PBEsol on HSE06 geometries predicts that a complex of an O vacancy and an Al dopant on a Si site in hafnon (HfSiO₄) (charge 0, spin 1/2, about Cs symmetry, nucleus: Hf with 7 O at 2.05 to 2.24 Å, 3.64 Å from the atom with the most spin) has a N↑ − N↓ in the atom's Voronoi cell of 0.166 electrons.